DFT results

| Crystal | Space group | System | Functional | Mean surface energy of the equilibrium shape [J/m²] | Share of the equilibrium shape on its main form of face [%] | Flatness of the equilibrium shape | Elongation of the equilibrium shape | Sphericity of the equilibrium shape | Formation energy of a 5 nm particle [eV per atom] |
|---|---|---|---|---|---|---|---|---|---|
| Mg$_2$Hf$_2$C | P$\bar{3}$m1 | face: (0 0 1) | DFT-r2SCAN | 1.33 | 36 | 1.6 | 1 | 0.88 | -0.236 |